crystal & space group & method & remark & result \\
\hline
Ba2La3Ti3NbO15 & P3c1 & DD-r²SCANH with spin-orbit coupling & - & calculated band gap 4.9 eV \\
ZnInAsTe & Pmn2$_{1}$, No. 31 & r²SCAN+rVV10 & - & density 5.65 g/cm³; energy above competing phases 8 meV/atom; cohesive energy 2.91 eV/atom \\
SmFe2SiC & Cmcm & r²SCAN & 4f levels left out & calculated band gap 0.0 eV \\
TbTi4N6 & Cmcm & PBEsol & 4f moments left out & net magnetic moment 0.0 μB/atom \\
Mn$_{3}$Co$_{4}$Ga & Im-3m, No. 229 & r²SCAN & - & density 8.53 g/cm³; energy above competing phases 52 meV/atom; cohesive energy 4.07 eV/atom; states at Fermi level 0.57 per eV per atom \\
Pt$_{2}$Ge$_{3}$ & Pnma, No. 62 & OFR2 & - & formation energy -0.4 eV/atom \\
D03 TaW$_{3}$(110) surface & - & r²SCAN+rVV10 & - & work function 4.9 eV \\
dolomite-type barium titanium borate & R-3, No. 148 & r²SCAN & - & density 4.18 g/cm³; energy above competing phases -13 meV/atom; cohesive energy 6.64 eV/atom \\